r2SCAN ΔSCF on r2SCAN+rVV10 geometries predicts that a Si atom (in C2H6O2Si; bonded to 2 O, and to O of the surface) of the adsorbed product of the step O-Si(nPr)(OMe)2* + H → O-Si(OMe)2* + C3H8 (earlier: Si(nPr)(OMe)3 binds at O-H and loses OMe as MeOH) on OH-terminated α-cristobalite SiO2(101) bearing 4.9 single Si–OH groups per square nanometer (surface concentration Γ = 0.61 nm⁻²) (remark: not checked against measurements; the product may have lower forms) has a core-level Si 2p3/2 binding-energy shift (relative to Si bonded to 3 O and C in gaseous Si(nPr)(OMe)3) of 1.22 eV, an initial-state part of the Si 2p3/2 shift (relative to Si bonded to 3 O and C in gaseous Si(nPr)(OMe)3) of 1.85 eV and a final-state (screening) part of the Si 2p3/2 shift (relative to Si bonded to 3 O and C in gaseous Si(nPr)(OMe)3) of -0.63 eV.

r2SCAN+rVV10 gives a neutral Sb atom on P's site in clean InP(001)-(2×4) in the mixed-dimer model (periodic surface cell, 2.77 nm²) a Bader charge of the Sb atom (in the top atomic layer) of -0.41 e, a Bader charge of the Sb atom (in the third atomic layer) of -0.60 e, a Bader charge of the Sb atom (in the fifth atomic layer) of -0.57 e and a Bader charge of the Sb atom (in the seventh atomic layer) of -0.59 e.